First-principles data

According to harmonic transition-state theory on RPBE//rev-vdW-DF2, the reaction Ru(C2H4)Cp(CO)2* → RuCp(CO)2* + C2H4* on Ru(10-15) (remark: the saddle is mainly another motion than the bond's breaking) has a log10 k_fwd (s⁻¹) at 200 °C of 13.0, a log10 k_fwd (s⁻¹) at 300 °C of 13.1, a log10 k_fwd (s⁻¹) at 400 °C of 13.1 and a log10(k_rev/s⁻¹) at 300 °C, per site at unit coverages of -0.8.
According to LDA on r2SCAN+rVV10 geometries, a free-standing (100) slab of monoclinic (P21/c) HfO2 with 6 cation layers (NH3 uptake: 1 per 27 Å² per face) (remark: not checked against measurements; sensitive to the arrangement of H) has a size of the vacuum-level shift from one face to the other of 0.00 eV.
At the r2SCAN level, the 12 O atoms (those within 4 Å of the defect) at interstitial H (charge -1; as H on metal; nearest metals Ga at 1.7 Å, Ga at 1.8 Å, Ga at 2.6 Å, Ga at 3.2 Å and Ga at 3.4 Å) in Ga2O3 in the amorphous phase (remark: not checked against measurements; a learned potential made the glass; usually not the lowest form at this charge; without the cell's charged background, about 0.2 eV higher per unit of positive charge) shows a mean O 1s ΔBE (initial state, same atoms, defective minus defect-free) of -0.21 eV.
At the rev-vdW-DF2 with HSE06 band edges level, Na substituting for Zr in m-zirconium oxide (chemical potentials referenced to the elemental phases) (remark: an unsure finite-size correction; not checked against measurements) shows a midgap formation energy of 7.33 eV and a most stable charge state with the Fermi level at midgap of -3 e.
At the harmonic transition-state theory on rev-vdW-DF2 level, the reaction Co(iPr-amd)* + H* → Co* + HiPr-amd* on Si-terminated CoSi2(111) (HiPr-amd: N,N'-diisopropylacetamidine, iPr-amd: N,N'-diisopropylacetamidinate) (remark: this method missed its lab check on barriers; the saddle is only one stage's, and another may be higher; DFT didn't follow the whole path) shows a log₁₀(k1/s⁻¹), forward step, per site with θ = 1 for each adsorbed reactant, T = 200 °C of 2.7, a log₁₀(k1/s⁻¹), forward step, per site with θ = 1 for each adsorbed reactant, T = 300 °C of 4.5, a log₁₀(k1/s⁻¹), forward step, per site with θ = 1 for each adsorbed reactant, T = 400 °C of 5.8 and a log10(k_rev/s⁻¹) at 300 °C, per site at unit coverages of 10.1.
According to r2SCAN molecular dynamics, the recoil ejection of GeH from the surface of H-terminated Si0.5Ge0.5(100)-(2×1) (one H per dimer atom) (kick along the outward normal to the group GeH as a whole, which has 1 Ge-Ge and 2 Ge-Si bonds to the surface and whose Ge lies 1.46 Å below the highest atom, 1.22 nm² cell at 0 K, one trajectory after a recoil of 9.53 eV) has an attractive force drawing GeH back to the surface after 10.32 fs of 3.09 eV/Å, an attractive force drawing GeH back to the surface after 21.69 fs of 4.21 eV/Å, an attractive force drawing GeH back to the surface after 35.46 fs of 3.52 eV/Å, an attractive force drawing GeH back to the surface after 50.18 fs of 1.81 eV/Å, an attractive force drawing GeH back to the surface after 68.05 fs of 1.61 eV/Å and an attractive force drawing GeH back to the surface after 88.24 fs of 1.22 eV/Å.
At the ωB97M-V//ωB97X-D3(BJ) level, the gas-phase dissociation TiCl2(NMe2)2⁺ → TiCl2(NMe2)⁺ + NMe2 (remark: not checked against measurements) shows an E_diss at 0 K of 2.83 eV.
At the HSE06 on r2SCAN geometries level, an In atom (bonded to 4 O; 3.91 Å from the defect) at interstitial H (charge -1; as H on metal; nearest metals In at 1.8 Å, In at 2.2 Å, Ga at 2.9 Å, In at 3.0 Å and Zn at 3.7 Å) in amorphous In-Ga-Zn oxide (In:Ga:Zn = 3:1:1) (remark: such values missed their lab check, which had only other elements; a learned potential made the glass; usually not the lowest form at this charge; includes a lasting rearrangement of the glass) shows a ¹¹⁵In quadrupolar coupling constant C_Q of 223 MHz.